{"compound": "Ca3Mg2Ga4", "space_group": "C2/m", "method": "MACE-MPA-0 (machine-learned potential)", "remark": "without LO-TO splitting", "top zone-centre optical mode [cm⁻¹]": 228}
{"compound": "Ti2TaCu6", "space_group": "P6/mmm, No. 191", "method": "PET-MAD-S 1.6 (machine-learned potential)", "remark": "without LO-TO splitting", "top zone-centre optical mode [cm⁻¹]": 275}
{"compound": "NbAlC", "space_group": "P4/nmm, No. 129", "method": "DFT (PBEsol)", "remark": "without LO-TO splitting", "top zone-centre optical mode [cm⁻¹]": 611}
{"compound": "Ca2RuGa3", "space_group": "P63/mmc, No. 194", "method": "PET-OMAD-S (machine-learned potential)", "remark": "without LO-TO splitting", "top zone-centre optical mode [cm⁻¹]": 229}
{"compound": "Sc4Zr5", "space_group": "I4/mmm", "method": "PET-OMAD-S (machine-learned potential)", "remark": "without LO-TO splitting", "top zone-centre optical mode [cm⁻¹]": 191}
{"compound": "VCr2Pt8", "space_group": "Immm, No. 71", "method": "DFT (PBEsol)", "remark": "without LO-TO splitting", "top zone-centre optical mode [cm⁻¹]": 265}
{"compound": "BaAg2Al2", "space_group": "P4/nmm", "method": "PET-OMat-S (machine-learned potential)", "remark": "without LO-TO splitting", "top zone-centre optical mode [cm⁻¹]": 234}
{"compound": "HgIn2PbCl4", "space_group": "C2/m, No. 12", "method": "PET-OMat-S (machine-learned potential)", "remark": "without LO-TO splitting", "top zone-centre optical mode [cm⁻¹]": 182}
{"compound": "ordered Cd0.2Zn0.8S0.4Se0.6", "space_group": "Imm2, No. 44", "method": "DFT (PBEsol)", "remark": "without LO-TO splitting", "top zone-centre optical mode [cm⁻¹]": 308}
{"compound": "AgAuTe", "space_group": "C2/m, No. 12", "method": "PET-OMat-S (machine-learned potential)", "remark": "doubtful: it relaxed to a cell whose proportions differ from the given one's by over 8%; without LO-TO splitting", "top zone-centre optical mode [cm⁻¹]": 178}
{"compound": "AgPSe", "space_group": "Pnma", "method": "PET-MAD-S 1.6 (machine-learned potential)", "remark": "without LO-TO splitting", "top zone-centre optical mode [cm⁻¹]": 405}
{"compound": "PtNb2Se6", "space_group": "C2/m", "method": "rVV10", "remark": "without LO-TO splitting", "top zone-centre optical mode [cm⁻¹]": 273}
{"compound": "Ti3NSe", "space_group": "Cmcm, No. 63", "method": "DFT (PBEsol)", "remark": "without LO-TO splitting", "top zone-centre optical mode [cm⁻¹]": 645}
{"compound": "Sc6Se5S", "space_group": "C2/m, No. 12", "method": "SevenNet-l3i5 (machine-learned potential)", "remark": "without LO-TO splitting", "top zone-centre optical mode [cm⁻¹]": 349}
{"compound": "V3P", "space_group": "I-4, No. 82", "method": "DFT (PBEsol)", "remark": "without LO-TO splitting", "top zone-centre optical mode [cm⁻¹]": 461}
{"compound": "Hf2NbGa", "space_group": "P4/mmm, No. 123", "method": "DFT (PBEsol)", "remark": "without LO-TO splitting", "top zone-centre optical mode [cm⁻¹]": 184}
{"compound": "Pd6AuIn5", "space_group": "Immm, No. 71", "method": "DFT (PBEsol)", "remark": "without LO-TO splitting", "top zone-centre optical mode [cm⁻¹]": 186}
{"compound": "HfTiFeIr", "space_group": "F-43m, No. 216", "method": "MACE-MPA-0 (machine-learned potential)", "remark": "without LO-TO splitting", "top zone-centre optical mode [cm⁻¹]": 211}
{"compound": "Ta2Nb9", "space_group": "C2/m, No. 12", "method": "DFT (PBEsol)", "remark": "without LO-TO splitting", "top zone-centre optical mode [cm⁻¹]": 205}
{"compound": "ordered Mg0.25Cd0.75S0.5Te0.5", "space_group": "Cm, No. 8", "method": "DFT (PBEsol)", "remark": "without LO-TO splitting", "top zone-centre optical mode [cm⁻¹]": 332}
{"compound": "GaTaO4", "space_group": "C2/m, No. 12", "method": "MACE-MPA-0 (machine-learned potential)", "remark": "without LO-TO splitting", "top zone-centre optical mode [cm⁻¹]": 893}
{"compound": "K2MgGeS4", "space_group": "C2", "method": "SevenNet-l3i5 (machine-learned potential)", "remark": "without LO-TO splitting", "top zone-centre optical mode [cm⁻¹]": 368}
{"compound": "CdInSbS", "space_group": "R3m, No. 160", "method": "DFT (PBEsol)", "remark": "without LO-TO splitting", "top zone-centre optical mode [cm⁻¹]": 266}
{"compound": "Sr2MnTeO6", "space_group": "I4/m, No. 87", "method": "DFT (PBEsol)", "remark": "not the ground state; without LO-TO splitting", "top zone-centre optical mode [cm⁻¹]": 575}
{"compound": "W2B3", "space_group": "Imm2, No. 44", "method": "DFT (PBEsol)", "remark": "without LO-TO splitting", "top zone-centre optical mode [cm⁻¹]": 828}
{"compound": "ordered Hf0.8Zr0.2Fe", "space_group": "P4/mmm, No. 123", "method": "MACE-MPA-0 (machine-learned potential)", "remark": "without LO-TO splitting", "top zone-centre optical mode [cm⁻¹]": 244}
{"compound": "KGeVCl6", "space_group": "P312, No. 149", "method": "DFT (PBEsol)", "remark": "without LO-TO splitting", "top zone-centre optical mode [cm⁻¹]": 308}
{"compound": "Ti2Pt3", "space_group": "Cmcm, No. 63", "method": "DFT (PBEsol)", "remark": "without LO-TO splitting", "top zone-centre optical mode [cm⁻¹]": 293}
{"compound": "HfNb4N5", "space_group": "I4/m, No. 87", "method": "SevenNet-l3i5 (machine-learned potential)", "remark": "without LO-TO splitting", "top zone-centre optical mode [cm⁻¹]": 557}
{"compound": "Rb3LuF6", "space_group": "C2/m, No. 12", "method": "DFT (PBEsol)", "remark": "without LO-TO splitting", "top zone-centre optical mode [cm⁻¹]": 470}
{"compound": "NiSb2", "space_group": "Pa-3", "method": "DFT (PBEsol)", "remark": "without LO-TO splitting", "top zone-centre optical mode [cm⁻¹]": 231}
{"compound": "SrSnS2", "space_group": "Pmn21, No. 31", "method": "DFT (PBEsol)", "remark": "without LO-TO splitting", "top zone-centre optical mode [cm⁻¹]": 235}